{"compound": "Ag2 Ba1 Mg1 Zn1", "space_group": "Imm2", "method": "r2SCAN meta-GGA", "resistivity × MFP, worst axis [×10⁻¹⁶ Ω m²]": 19.5}
{"compound": "Ni3RhGe2", "space_group": "Pmc21", "method": "r2SCAN meta-GGA", "resistivity × MFP, worst axis [×10⁻¹⁶ Ω m²]": 39.6}
{"compound": "Ni4 Zn3 Zr1", "space_group": "Pmma", "method": "r2SCAN meta-GGA", "resistivity × MFP, worst axis [×10⁻¹⁶ Ω m²]": 42.1}
{"compound": "Ba1 Mg3 Si2", "space_group": "C2/m", "method": "r2SCAN meta-GGA", "resistivity × MFP, worst axis [×10⁻¹⁶ Ω m²]": 91.7}
{"compound": "Mg2 Ni2 Sc3", "space_group": "Cmmm", "method": "r2SCAN meta-GGA", "resistivity × MFP, worst axis [×10⁻¹⁶ Ω m²]": 34.7}
{"compound": "Cu1 Sc2 Si3", "space_group": "Fmmm", "method": "r2SCAN meta-GGA", "resistivity × MFP, worst axis [×10⁻¹⁶ Ω m²]": 27.4}
{"compound": "Cu1 Ho1 Sb2", "space_group": "P4/nmm", "method": "r2SCAN meta-GGA", "resistivity × MFP, worst axis [×10⁻¹⁶ Ω m²]": 58.1}
{"compound": "La6 Pd1 Ru2", "space_group": "C2/m", "method": "r2SCAN meta-GGA", "resistivity × MFP, worst axis [×10⁻¹⁶ Ω m²]": 25.1}